Calculated properties

r2SCAN gives Nb<sub>12</sub>RuIn<sub>3</sub> (Pmmm) a mean atomic volume of 18.2 Å^3/atom.

r2SCAN predicts that ordered Pd<sub>3</sub>In<sub>0.5</sub>Al<sub>0.5</sub> (P4/mmm) has a mean atomic volume of 15.3 Å^3/atom.

r2SCAN predicts that CsCaBiF<sub>6</sub> (Imma) has a mean atomic volume of 23.0 Å^3/atom.

r²SCAN+rVV10 predicts that AgTmTe2 (P-3m1, No. 164) has a mean atomic volume of 27.6 Å^3/atom.

r2SCAN predicts that LiYPtGe<sub>2</sub> (I-4m2) has a mean atomic volume of 17.6 Å^3/atom.

r2SCAN predicts that Sr2Pb2ErCu3O8 (No. 123) has a mean atomic volume of 14.2 Å^3/atom.

r²SCAN+rVV10 gives Ba<sub>3</sub>Bi<sub>4</sub>O (P2<sub>1</sub>/c) a mean atomic volume of 35.5 Å^3/atom.

r2SCAN predicts that CsKTeF<sub>6</sub> (P3) has a mean atomic volume of 20.0 Å^3/atom.